Relaxed structures from a DFT study of an O vacancy near the interface of HfO2 on Ge(001)

They can include metastable forms and reference structures, such as a clean host or a free molecule. Learned potentials proposed many of the starting structures, and made any amorphous part.

A periodic cell (Ge88H4Hf37O85, charge +2), relaxed in r2SCAN:
214
Lattice="11.3521 0 0 0 11.3521 0 -0.0988 -0.4446 27.7928" pbc="T T T"
Ge 10.691 3.218 0.544
Ge 5.903 7.844 0.514
Ge 11.223 9.069 0.511
Ge 8.657 0.093 0.605
Ge 3.196 5.005 0.619
Ge 4.842 3.114 0.766
Ge 8.212 5.469 0.771
Ge 6.974 9.864 1.646
Ge 1.171 4.328 1.843
Ge 9.834 7.237 1.752
Ge 1.62 10.4 1.841
Ge 3.64 1.104 1.854
Ge 4.086 6.938 1.907
Ge 9.792 1.566 2.139
Ge 6.72 4.07 2.135
Ge 5.45 11.267 3.117
Ge 2.712 8.583 3.198
Ge 8.372 8.559 3.24
Ge 2.487 2.763 3.318
Ge 11.189 5.798 3.255
Ge 11.318 0.084 3.385
Ge 8.268 2.813 3.522
Ge 5.478 5.675 3.48
Ge 6.826 1.287 4.722
Ge 4.011 4.17 4.725
Ge 9.782 4.339 4.743
Ge 6.979 7.135 4.745
Ge 1.287 7.162 4.666
Ge 4.157 9.894 4.704
Ge 9.815 9.945 4.678
Ge 1.239 1.46 4.917
Ge 8.353 -0.038 6.116
Ge 5.471 2.77 6.13
Ge 2.656 5.68 6.097
Ge 11.221 8.529 6.113
Ge 2.74 -0.022 6.163
Ge 11.164 2.903 6.228
Ge 8.377 5.728 6.178
Ge 5.552 8.519 6.175
Ge 6.939 4.225 7.515
Ge 4.104 7.057 7.532
Ge 4.137 1.385 7.618
Ge 9.738 1.413 7.561
Ge 1.292 4.301 7.601
Ge 9.83 7.119 7.587
Ge 1.289 9.906 7.551
Ge 7 9.908 7.594
Ge 11.204 -0.026 8.94
Ge 5.52 5.634 8.942
Ge 5.594 -0.02 9.008
Ge 2.731 2.849 8.989
Ge 8.364 2.849 8.981
Ge 11.232 5.697 9.013
Ge 2.683 8.466 8.967
Ge 8.434 8.529 9.027
Ge 1.285 1.394 10.317
Ge 6.978 7.044 10.325
Ge 4.143 9.869 10.345
Ge 7.011 1.413 10.425
Ge 9.85 4.23 10.405
Ge 4.151 4.253 10.453
Ge 1.271 7.097 10.465
Ge 9.859 9.941 10.485
Ge 2.707 -0.031 11.694
Ge 5.557 8.433 11.736
Ge 5.601 2.807 11.848
Ge 11.292 2.766 11.798
Ge 8.416 5.685 11.76
Ge 8.487 0.078 11.882
Ge 2.657 5.633 11.856
Ge 11.268 8.524 11.965
Ge 4.073 1.38 13.137
Ge 6.971 9.949 13.078
Ge 7.205 4.113 13.212
Ge 4.132 7.021 13.2
Ge 1.259 4.204 13.299
Ge 9.809 7.03 13.315
Ge 1.418 9.988 13.307
Ge 9.975 1.41 13.39
Ge 5.792 5.676 14.334
Ge 5.418 -0.148 14.439
Ge 10.751 5.154 14.535
Ge 8.114 8.375 14.525
Ge 2.581 2.594 14.65
Ge 3.141 8.79 14.562
Ge 9.103 3.313 14.669
Ge 0.22 0.173 14.848
O 6.704 7.228 14.759
O 4.348 9.995 15.267
O 1.434 1.412 15.518
H 6.223 0.553 15.551
H 11.212 5.459 15.945
O 3.566 2.832 16.071
O 5.737 5.231 16.059
O 2.541 8.438 16.149
O 2.977 5.616 16.295
O 8.008 8.782 16.266
O 10.815 10.909 16.291
O 8.833 2.967 16.419
O 8.428 5.88 16.706
Hf 6.566 7.086 16.902
O -0.018 7.994 17.099
O 4.911 8.002 17.264
O 4.282 0.478 17.361
O 8.012 0.495 17.441
Hf 1.88 6.912 17.381
O 2.032 10.666 17.41
O 5.816 3.002 17.475
Hf 7.538 4.15 17.536
Hf 4.011 4.408 17.463
Hf 3.902 9.707 17.585
Hf 2.413 1.325 17.657
O 0.29 5.694 17.849
Hf 6.139 1.071 17.927
Hf 0.24 9.835 17.943
O 2.212 3.334 18.044
Hf 8.136 9.847 18.097
Hf 9.848 6.766 18.194
O 6.106 10.226 18.242
Hf 9.718 1.596 18.356
O 5.908 5.576 18.424
O 0.497 1.172 18.544
O 7.669 7.672 18.538
O 9.854 10.934 18.745
O 2.866 5.664 18.841
O 2.167 8.389 18.767
O 10.513 3.507 18.896
O 8.082 2.703 19.011
O 8.401 5.224 19.032
O 9.881 8.655 19.014
Hf 0.953 4.329 19.21
O 3.98 9.956 19.609
O 2.856 1.112 19.731
O 4.278 3.702 19.833
O 5.772 0.961 19.858
Hf 6.875 6.376 19.984
O 0.642 10.165 19.965
O 10.35 6.185 20.088
O 7.826 10.115 20.112
O 10.08 1.545 20.51
Hf 9.205 3.988 20.487
Hf 5.793 10.183 20.511
Hf 0.97 0.864 20.613
O 6.06 8.115 20.566
O 1.279 2.902 20.71
Hf 2.49 9.039 20.714
Hf 9.732 9.919 20.745
Hf 4.408 2.041 20.849
Hf 3.492 5.382 20.816
O 1.388 5.448 20.975
O 3.436 7.314 21.289
O 7.892 5.298 21.4
O 5.444 5.715 21.519
O 10.589 4.399 21.909
Hf 11.038 6.574 21.928
O 9.512 8.291 21.895
O 2.06 10.808 21.955
O 0.914 8.269 22.058
O 4.262 9.462 22.053
O 10.887 10.988 22.137
O 5.497 0.204 22.221
O 8.285 2.962 22.218
O 8.389 -0.147 22.345
Hf 5.234 7.661 22.434
Hf 9.568 1.423 22.453
O 3.217 1.683 22.502
O 5.441 3.011 22.456
Hf 1.105 3.855 22.511
O 3.137 4.323 22.526
O 0.204 1.985 22.925
Hf 6.841 4.375 22.877
O 6.819 9.027 22.892
Hf 3.709 -0.204 23.24
Hf 0.699 9.825 23.376
O 9.713 6.393 23.518
O 6.897 6.537 23.475
O 0.877 5.686 23.572
Hf 6.886 -0.35 23.687
Hf 8.491 8.117 23.741
Hf 3.956 3.068 23.951
O 2.545 9.708 24.222
O 4.637 7.328 24.348
O 10.454 9.033 24.433
O 9.635 1.045 24.601
O 7.031 1.492 24.591
O 1.817 3.345 24.576
O 5.239 4.559 24.587
O 5.129 10.325 24.697
O 3.873 1.212 24.919
O 10.14 3.402 24.917
O 7.75 4.308 24.929
O 8.145 9.894 24.925
O 0.43 -0.101 24.991
Hf 0.321 1.964 24.986
Hf 9.565 5.405 25.182
Hf 6.175 6.216 25.353
Hf 1.56 5.667 25.464
Hf 8.418 2.367 25.625
O 8.218 6.945 25.562
Hf 3.661 8.701 25.594
Hf 9.891 10.592 25.616
O 2.18 7.453 25.912
Ge 4.845 0.121 26.291
O 11.177 5.666 26.322
O 5.277 7.67 26.649
O 2.894 4.751 26.682
O 8.531 0.627 26.894
H 0.245 8.145 26.933
O 3.68 10.192 26.914
O 11.243 1.934 26.956
H 5.278 2.711 27.106
O 9.048 3.718 27.511
O 6.769 5.895 27.607
O 9.902 9.913 27.625

A periodic cell (Ge88H4Hf37O85, charge +2), relaxed in HSE06:
214
Lattice="11.3521 0 0 0 11.3521 0 -0.0988 -0.4446 27.7928" pbc="T T T"
Ge 5.899 7.829 0.547
Ge 11.174 9.015 0.548
Ge 8.662 0.057 0.624
Ge 10.682 3.175 0.572
Ge 3.219 4.967 0.604
Ge 4.865 3.067 0.795
Ge 8.188 5.44 0.791
Ge 9.808 7.186 1.742
Ge 6.974 9.84 1.687
Ge 3.64 1.063 1.794
Ge 1.19 4.283 1.843
Ge 1.599 10.345 1.781
Ge 4.085 6.893 1.926
Ge 6.718 4.037 2.134
Ge 9.797 1.519 2.167
Ge 5.439 11.271 3.121
Ge 11.191 5.764 3.244
Ge 2.676 8.548 3.186
Ge 2.528 2.718 3.3
Ge 8.374 8.511 3.257
Ge 11.332 0.014 3.38
Ge 8.266 2.784 3.527
Ge 5.481 5.633 3.493
Ge 6.83 1.254 4.728
Ge 3.998 4.144 4.733
Ge 9.79 4.308 4.735
Ge 1.288 7.121 4.668
Ge 4.148 9.861 4.682
Ge 9.809 9.92 4.687
Ge 6.969 7.108 4.756
Ge 1.248 1.426 4.891
Ge 8.352 -0.066 6.123
Ge 5.472 2.746 6.126
Ge 2.653 5.65 6.106
Ge 11.219 8.496 6.109
Ge 2.743 -0.051 6.151
Ge 11.173 2.87 6.214
Ge 8.383 5.699 6.175
Ge 5.542 8.497 6.171
Ge 6.94 4.199 7.509
Ge 4.096 7.038 7.533
Ge 1.29 9.88 7.541
Ge 4.138 1.359 7.613
Ge 9.744 1.388 7.555
Ge 1.29 4.27 7.601
Ge 9.829 7.094 7.588
Ge 6.992 9.886 7.594
Ge 11.209 -0.05 8.931
Ge 5.522 5.614 8.933
Ge 5.594 -0.041 9.008
Ge 2.733 2.824 8.986
Ge 8.371 2.83 8.975
Ge 11.233 5.672 9.012
Ge 2.685 8.448 8.965
Ge 8.432 8.508 9.024
Ge 1.286 1.37 10.311
Ge 6.975 7.024 10.319
Ge 4.14 9.854 10.342
Ge 7.014 1.396 10.419
Ge 4.154 4.234 10.445
Ge 9.848 4.212 10.403
Ge 1.274 7.079 10.46
Ge 9.862 9.924 10.477
Ge 2.711 -0.046 11.69
Ge 5.556 8.417 11.729
Ge 11.291 2.745 11.79
Ge 5.609 2.798 11.841
Ge 8.418 5.673 11.755
Ge 8.493 0.065 11.875
Ge 2.664 5.617 11.852
Ge 11.271 8.508 11.954
Ge 4.081 1.369 13.127
Ge 6.974 9.933 13.064
Ge 7.207 4.105 13.208
Ge 4.134 7.013 13.2
Ge 1.26 4.184 13.283
Ge 9.811 7.024 13.304
Ge 1.419 9.975 13.294
Ge 9.974 1.401 13.389
Ge 5.806 5.681 14.332
Ge 5.421 -0.165 14.424
Ge 10.754 5.142 14.515
Ge 8.122 8.373 14.519
Ge 2.584 2.578 14.634
Ge 3.137 8.784 14.562
Ge 9.099 3.308 14.663
Ge 0.228 0.157 14.828
O 6.719 7.226 14.765
O 4.344 9.991 15.256
H 6.232 0.528 15.541
O 1.445 1.391 15.504
H 11.214 5.454 15.923
O 3.531 2.829 16.082
O 5.745 5.244 16.06
O 2.55 8.448 16.162
O 2.974 5.623 16.302
O 8.015 8.793 16.26
O 10.847 10.866 16.267
O 8.823 2.987 16.42
O 8.431 5.899 16.722
Hf 6.575 7.101 16.895
O -0.018 7.984 17.097
O 4.282 0.483 17.347
O 4.926 8.023 17.271
Hf 1.875 6.917 17.381
O 2.039 10.679 17.436
O 8.013 0.519 17.455
O 5.816 3.016 17.48
Hf 7.537 4.17 17.535
Hf 4.009 4.418 17.454
Hf 2.416 1.341 17.618
Hf 3.906 9.72 17.565
Hf 6.132 1.083 17.911
O 0.293 5.7 17.873
Hf 0.245 9.827 17.926
O 2.236 3.341 18.067
Hf 8.148 9.864 18.087
Hf 9.852 6.773 18.194
O 6.117 10.25 18.25
Hf 9.711 1.623 18.368
O 5.917 5.596 18.424
O 0.503 1.209 18.531
O 7.671 7.696 18.539
O 9.867 10.952 18.726
O 2.872 5.674 18.843
O 2.135 8.388 18.776
O 10.516 3.528 18.913
O 8.092 2.739 19.023
O 8.4 5.25 19.034
O 9.888 8.675 18.999
Hf 0.966 4.33 19.214
O 3.986 9.944 19.597
O 2.865 1.133 19.729
O 5.764 0.984 19.845
O 4.285 3.73 19.859
Hf 6.881 6.402 19.976
O 0.63 10.18 19.961
O 10.337 6.209 20.103
O 7.845 10.14 20.104
O 10.091 1.552 20.506
Hf 9.206 4.028 20.486
Hf 5.807 10.206 20.48
Hf 0.977 0.879 20.568
O 6.087 8.146 20.588
O 1.284 2.913 20.73
Hf 2.483 9.05 20.698
Hf 9.756 9.941 20.727
Hf 4.409 2.062 20.843
Hf 3.493 5.414 20.812
O 1.393 5.459 20.974
O 3.444 7.341 21.298
O 7.884 5.323 21.398
O 5.445 5.751 21.516
O 10.589 4.43 21.917
Hf 11.038 6.601 21.936
O 9.524 8.328 21.904
O 2.066 10.822 21.943
O 4.27 9.489 22.043
O 10.896 -0.339 22.137
O 0.92 8.299 22.065
O 5.516 0.219 22.213
O 8.296 2.993 22.231
O 8.394 -0.096 22.337
Hf 9.592 1.46 22.45
Hf 5.251 7.686 22.43
O 3.254 1.696 22.527
O 5.444 3.047 22.47
Hf 1.094 3.884 22.516
O 3.135 4.354 22.535
O 0.192 2.026 22.949
Hf 6.849 4.415 22.884
O 6.813 9.061 22.934
Hf 3.716 -0.208 23.178
Hf 0.7 9.857 23.383
O 9.716 6.422 23.527
O 6.888 6.561 23.482
O 0.882 5.712 23.572
Hf 6.931 -0.306 23.676
Hf 8.504 8.149 23.746
Hf 3.963 3.147 23.931
O 2.57 9.746 24.241
O 4.649 7.404 24.359
O 10.463 9.068 24.439
O 9.606 1.07 24.606
O 1.804 3.377 24.575
O 5.235 4.614 24.58
O 6.97 1.484 24.701
O 5.143 10.434 24.727
O 10.12 3.421 24.938
O 7.739 4.327 24.939
O 8.161 9.923 24.915
O 0.421 -0.069 24.983
O 3.803 1.263 24.965
Hf 0.301 1.997 25.002
Hf 9.552 5.421 25.184
Hf 6.193 6.252 25.382
Hf 1.55 5.663 25.471
O 8.211 6.974 25.553
Hf 3.652 8.674 25.608
Hf 9.894 10.619 25.641
Hf 8.415 2.373 25.674
O 2.183 7.461 25.914
Ge 4.664 0.184 26.143
O 11.167 5.664 26.308
O 2.886 4.761 26.674
O 5.256 7.68 26.678
O 8.511 0.605 26.91
O 11.19 1.906 26.949
O 3.713 10.265 26.911
H 0.168 8.076 26.964
H 5.331 2.552 27.127
O 9.031 3.676 27.537
O 6.78 5.913 27.601
O 9.885 9.891 27.619

A periodic cell (Ge88H4Hf37O85, charge +1, net moment 1 μB), relaxed in HSE06:
214
Lattice="11.3521 0 0 0 11.3521 0 -0.0988 -0.4446 27.7928" pbc="T T T"
Ge 5.911 7.848 0.531
Ge 8.659 0.081 0.621
Ge 10.701 3.22 0.556
Ge 3.219 5.014 0.62
Ge 11.19 9.036 0.559
Ge 4.88 3.146 0.796
Ge 8.211 5.468 0.794
Ge 9.817 7.214 1.75
Ge 6.974 9.866 1.674
Ge 3.671 1.124 1.761
Ge 1.193 4.324 1.849
Ge 1.618 10.393 1.762
Ge 4.09 6.943 1.925
Ge 9.807 1.557 2.148
Ge 6.733 4.086 2.145
Ge 5.443 -0.047 3.104
Ge 2.683 8.593 3.181
Ge 2.534 2.746 3.288
Ge 11.192 5.793 3.253
Ge 8.376 8.543 3.252
Ge -0.013 0.048 3.366
Ge 8.277 2.815 3.523
Ge 5.487 5.678 3.494
Ge 6.839 1.28 4.718
Ge 4.006 4.172 4.722
Ge 9.796 4.335 4.741
Ge 1.299 7.155 4.663
Ge 4.155 9.9 4.678
Ge 9.818 9.951 4.676
Ge 6.976 7.144 4.76
Ge 1.254 1.457 4.884
Ge 2.748 -0.02 6.149
Ge 8.359 -0.042 6.116
Ge 5.478 2.771 6.117
Ge 2.66 5.674 6.099
Ge 11.224 8.523 6.104
Ge 11.182 2.897 6.214
Ge 8.386 5.726 6.177
Ge 5.548 8.532 6.171
Ge 9.752 1.41 7.549
Ge 6.942 4.222 7.505
Ge 4.104 7.061 7.525
Ge 1.297 9.904 7.536
Ge 4.15 1.385 7.612
Ge 1.3 4.295 7.601
Ge 9.836 7.12 7.589
Ge 7.002 9.913 7.595
Ge 11.213 -0.03 8.927
Ge 5.526 5.636 8.931
Ge 5.606 -0.019 9.01
Ge 2.74 2.844 8.988
Ge 8.374 2.849 8.967
Ge 11.24 5.695 9.014
Ge 2.689 8.465 8.957
Ge 8.437 8.531 9.029
Ge 1.292 1.381 10.309
Ge 6.978 7.042 10.323
Ge 4.15 9.864 10.33
Ge 7.032 1.415 10.424
Ge 9.85 4.227 10.395
Ge 4.16 4.254 10.446
Ge 1.283 7.102 10.463
Ge 9.873 9.945 10.481
Ge 2.719 -0.049 11.678
Ge 5.554 8.432 11.735
Ge 5.613 2.807 11.836
Ge 11.288 2.756 11.78
Ge 8.425 5.686 11.752
Ge 8.518 0.086 11.892
Ge 2.662 5.629 11.856
Ge 11.281 8.531 11.964
Ge 4.073 1.374 13.103
Ge 6.984 9.949 13.06
Ge 7.215 4.11 13.198
Ge 4.13 7.02 13.211
Ge 1.255 4.181 13.271
Ge 9.821 7.038 13.302
Ge 1.441 9.99 13.312
Ge 10.016 1.413 13.419
Ge 5.813 5.686 14.316
Ge 5.423 -0.145 14.405
Ge 10.762 5.155 14.51
Ge 8.13 8.385 14.514
Ge 2.62 2.612 14.613
Ge 3.129 8.771 14.6
Ge 9.104 3.323 14.66
O 6.735 7.23 14.744
Ge 0.312 0.194 14.88
O 4.353 10 15.241
H 6.224 0.548 15.53
O 1.553 1.412 15.567
O 3.755 3.117 15.802
H 11.227 5.467 15.917
O 5.755 5.273 16.045
O 2.559 8.477 16.219
O 2.952 5.71 16.282
O 8.018 8.801 16.254
O 10.94 10.865 16.299
O 8.813 2.999 16.404
O 8.438 5.9 16.721
Hf 6.595 7.099 16.881
O 11.287 7.952 17.079
O 4.949 8.029 17.247
O 4.265 0.539 17.327
Hf 4.026 4.458 17.348
Hf 1.82 6.916 17.414
O 8.007 0.527 17.482
O 5.835 3.027 17.475
Hf 7.545 4.161 17.541
Hf 3.993 9.76 17.515
O 2.063 10.601 17.549
Hf 2.358 1.24 17.806
Hf 6.127 1.102 17.923
O 2.288 3.284 17.922
O 0.265 5.665 17.916
Hf 0.236 9.765 17.992
Hf 8.132 9.854 18.099
Hf 9.833 6.759 18.219
O 6.089 10.262 18.201
Hf 9.707 1.593 18.434
O 5.908 5.597 18.406
O 7.664 7.698 18.538
O 0.479 1.2 18.606
O 9.852 10.907 18.705
O 2.851 5.619 18.819
O 1.901 8.301 18.898
O 8.099 2.745 19.045
O 10.525 3.496 18.952
O 8.382 5.256 19.03
O 9.89 8.648 19.041
Hf 1.026 4.243 19.16
O 3.964 9.845 19.555
O 5.734 0.952 19.843
O 2.841 1.061 19.812
O 4.254 3.684 19.886
Hf 6.853 6.395 19.974
O 0.568 10.213 20.028
O 10.27 6.173 20.145
O 7.802 10.133 20.096
O 10.075 1.417 20.542
Hf 9.219 4.08 20.5
Hf 5.755 10.183 20.488
O 6.059 8.129 20.576
Hf 0.93 0.847 20.745
O 1.278 2.887 20.71
Hf 2.454 9.026 20.733
Hf 3.48 5.379 20.809
Hf 9.724 9.971 20.761
Hf 4.409 2.036 20.893
O 1.374 5.41 20.936
O 3.424 7.314 21.301
O 7.855 5.326 21.4
O 5.428 5.732 21.509
Hf 11.045 6.579 21.942
O 9.533 8.339 21.92
O 10.587 4.412 21.954
O 4.258 9.475 22.034
O 2.041 10.794 21.998
O 0.924 8.262 22.09
O 5.482 0.206 22.212
O 8.293 2.997 22.195
O 10.868 10.976 22.221
O 8.37 -0.131 22.334
Hf 5.224 7.666 22.437
Hf 9.532 1.439 22.49
O 3.202 1.682 22.526
O 5.435 3.01 22.484
Hf 1.105 3.861 22.504
O 3.133 4.327 22.527
O 0.204 1.971 22.897
Hf 6.829 4.39 22.884
O 6.816 9.022 22.908
Hf 3.706 -0.206 23.26
Hf 0.69 9.803 23.424
O 9.719 6.408 23.52
O 6.884 6.53 23.478
O 0.9 5.693 23.559
Hf 6.876 -0.358 23.686
Hf 8.496 8.124 23.744
Hf 3.943 3.079 23.967
O 2.553 9.707 24.238
O 4.648 7.343 24.355
O 10.455 9.018 24.482
O 9.648 1.044 24.614
O 7.073 1.488 24.573
O 1.802 3.338 24.562
O 5.236 4.568 24.59
O 5.127 10.34 24.693
O 3.875 1.223 24.924
O 10.123 3.392 24.9
O 7.745 4.304 24.931
O 8.152 9.903 24.911
O 0.426 -0.107 25.019
Hf 0.308 1.955 24.987
Hf 9.553 5.402 25.174
Hf 6.177 6.223 25.367
Hf 1.559 5.675 25.466
O 8.212 6.944 25.547
Hf 8.427 2.363 25.649
Hf 3.666 8.696 25.61
Hf 9.885 10.587 25.645
O 2.176 7.46 25.904
Ge 4.836 0.137 26.31
O 11.166 5.656 26.293
O 2.874 4.761 26.684
O 5.275 7.664 26.663
O 8.531 0.612 26.899
O 11.231 1.959 26.94
O 3.689 10.196 26.9
H 0.181 8.08 26.98
H 5.324 2.714 27.135
O 9.057 3.717 27.53
O 6.795 5.924 27.619
O 9.881 9.895 27.634

A periodic cell (Ge88H4Hf37O85), relaxed in HSE06:
214
Lattice="11.3521 0 0 0 11.3521 0 -0.0988 -0.4446 27.7928" pbc="T T T"
Ge 11.091 8.828 0.449
Ge 3.341 4.923 0.521
Ge 8.107 5.565 0.595
Ge 5.836 7.98 0.567
Ge 8.813 0.024 0.652
Ge 2.485 0.138 0.717
Ge 0.697 2.038 0.677
Ge 5.151 3.167 0.658
Ge 9.83 7.05 1.684
Ge 7.125 9.818 1.717
Ge 1.5 4.026 1.879
Ge 4.167 6.828 1.92
Ge 4.201 1.34 1.955
Ge 10.146 1.379 2.126
Ge 6.932 4.072 2.075
Ge 1.291 9.864 2.057
Ge 11.318 5.571 3.106
Ge 5.689 11.205 3.207
Ge 2.779 8.352 3.285
Ge 8.5 8.424 3.262
Ge 8.523 2.735 3.374
Ge 2.832 2.707 3.462
Ge 5.623 5.58 3.472
Ge -0.013 11.216 3.593
Ge 7.093 1.244 4.705
Ge 9.945 4.227 4.709
Ge 1.356 6.921 4.67
Ge 4.251 9.815 4.676
Ge 4.238 4.121 4.848
Ge 7.089 7.045 4.761
Ge 9.867 9.761 4.823
Ge 1.439 1.324 4.898
Ge -0.017 8.338 6.148
Ge 5.705 2.686 6.158
Ge -0.017 2.79 6.194
Ge 2.784 5.563 6.153
Ge 8.524 5.625 6.159
Ge 5.658 8.443 6.166
Ge 2.888 11.223 6.202
Ge 8.476 11.226 6.183
Ge 7.105 4.151 7.545
Ge 4.212 6.995 7.545
Ge 1.41 9.783 7.543
Ge 4.308 1.304 7.622
Ge 9.899 1.328 7.565
Ge 1.415 4.187 7.625
Ge 9.935 6.996 7.633
Ge 7.086 9.838 7.616
Ge -0.013 -0.124 8.936
Ge 5.648 5.569 8.94
Ge 5.719 -0.099 9.046
Ge 2.869 2.758 8.998
Ge 8.521 2.772 8.99
Ge 0.003 5.593 9.042
Ge 2.806 8.387 8.987
Ge 8.534 8.453 9.037
Ge 1.408 1.304 10.313
Ge 7.069 6.993 10.347
Ge 7.147 1.353 10.435
Ge 9.958 4.156 10.425
Ge 4.254 9.8 10.353
Ge 4.265 4.2 10.452
Ge 1.383 7.033 10.476
Ge 9.969 9.878 10.49
Ge 2.836 -0.103 11.683
Ge 0.034 2.684 11.78
Ge 5.715 2.753 11.833
Ge 8.529 5.642 11.758
Ge 5.639 8.375 11.77
Ge 8.616 0.027 11.907
Ge 2.763 5.579 11.873
Ge 0.028 8.474 11.972
Ge 4.174 1.331 13.106
Ge 7.062 9.913 13.078
Ge 7.292 4.083 13.184
Ge 1.335 4.126 13.254
Ge 4.193 6.991 13.257
Ge 9.912 6.994 13.321
Ge 1.546 9.952 13.292
Ge 10.098 1.378 13.428
Ge 5.891 5.654 14.318
Ge 5.508 -0.168 14.438
Ge 10.85 5.099 14.509
Ge 8.21 8.345 14.519
Ge 2.707 2.589 14.589
Ge 3.202 8.768 14.647
Ge 9.153 3.303 14.651
O 6.786 7.221 14.727
Ge 0.43 0.175 14.836
O 4.398 10.02 15.264
H 6.297 0.546 15.544
O 1.64 1.402 15.534
O 3.845 3.228 15.695
H -0.042 5.395 15.922
O 5.829 5.265 16.045
O 2.553 8.515 16.227
O 8.081 8.8 16.236
O 11.051 10.781 16.201
O 2.986 5.774 16.26
O 8.785 3.04 16.373
O 8.457 5.943 16.714
Hf 6.595 7.131 16.88
O -0.035 7.946 17.061
O 4.953 8.07 17.226
Hf 4.032 4.485 17.324
O 4.269 0.639 17.411
Hf 1.845 6.948 17.423
O 8.012 0.606 17.509
O 5.798 3.068 17.502
Hf 7.512 4.191 17.526
Hf 4.063 9.822 17.617
O 2.103 10.634 17.579
Hf 2.346 1.253 17.893
O 2.314 3.304 17.851
O 0.26 5.673 17.893
Hf 0.275 9.764 17.943
Hf 6.141 1.158 18.047
O 6.113 10.354 17.965
Hf 8.087 9.898 18.051
Hf 9.836 6.753 18.204
O 5.859 5.658 18.389
Hf 9.68 1.602 18.467
O 7.62 7.77 18.535
O 9.876 10.871 18.549
O 0.429 1.291 18.562
O 2.841 5.625 18.788
O 1.956 8.371 18.886
O 8.031 2.781 19.018
O 10.455 3.531 18.977
O 8.306 5.314 19.015
O 9.941 8.618 19.034
Hf 1.004 4.227 19.107
O 4.091 9.901 19.65
O 2.769 1.055 19.873
O 4.186 3.668 19.947
O 5.736 0.9 19.964
Hf 6.787 6.481 19.976
O 0.548 10.286 20.009
O 10.211 6.187 20.135
O 7.823 10.191 20.074
O 9.971 1.253 20.499
Hf 9.156 4.177 20.492
O 6.002 8.191 20.619
Hf 9.776 9.936 20.634
O 1.17 2.912 20.667
Hf 0.853 0.902 20.833
Hf 3.42 5.406 20.792
Hf 2.453 9.127 20.755
Hf 5.827 10.255 20.832
O 1.311 5.404 20.854
Hf 4.352 2.023 20.981
O 3.332 7.361 21.278
O 7.814 5.455 21.4
O 5.354 5.79 21.481
O 9.395 8.373 21.885
O 8.197 3.041 22.042
O 10.504 4.483 21.974
Hf 10.922 6.631 21.968
O 0.809 8.324 22.028
O 4.103 9.528 22.114
O 1.884 10.864 22.079
O 10.632 10.933 22.247
O 5.246 0.323 22.38
Hf 9.318 1.413 22.439
Hf 1.032 3.918 22.447
Hf 5.072 7.734 22.447
O 7.93 0.106 22.458
O 3 1.828 22.476
O 5.343 3.067 22.537
O 3.041 4.466 22.54
O 0.098 1.974 22.8
Hf 6.738 4.48 22.823
O 6.636 9.201 22.819
Hf 3.495 -0.047 23.449
Hf 0.541 9.807 23.419
O 0.825 5.801 23.487
O 9.593 6.488 23.546
O 6.739 6.673 23.454
Hf 8.352 8.19 23.686
Hf 6.583 -0.251 23.96
Hf 3.823 3.183 23.989
O 2.345 9.794 24.331
O 4.53 7.492 24.398
O 1.64 3.474 24.51
O 10.287 9.042 24.469
O 9.472 1.139 24.579
O 7.73 4.25 24.588
O 5.152 4.702 24.653
O 3.632 1.432 24.849
O 4.865 10.335 24.752
O 6.84 1.535 24.885
Hf 0.188 2.034 24.899
O 10.095 3.46 24.934
O 7.98 9.924 24.926
O 0.238 -0.067 24.956
Hf 9.404 5.441 25.223
Hf 5.983 6.399 25.346
Hf 1.472 5.711 25.397
O 8.033 6.975 25.544
Hf 9.74 10.652 25.589
Hf 8.317 2.512 25.655
Hf 3.56 8.907 25.675
O 2.157 7.468 25.818
O 11.082 5.79 26.228
O 2.809 4.762 26.653
O 5.158 7.881 26.738
O 0.035 1.97 26.872
O 8.583 0.592 26.979
O 8.563 4.177 27.01
H 0.359 8.014 26.954
H 5.564 2.319 27.056
O 3.042 10.093 27.209
O 9.91 9.777 27.563
O 6.623 6.074 27.658
